DFT results

PET-MAD-S 1.6 (machine-learned potential) gives Al₂InN₃ (Immm) an incompressibility of 240 GPa.